First-principles data

We ran RPBE on Mn diffusion along the Σ7 (111) twist grain boundary in fcc Cu (remark: the same calculation in r2SCAN missed its lab check) and found that its segregation energy relative to the most stable site in bulk Cu (negative = favourable) is -0.02 eV.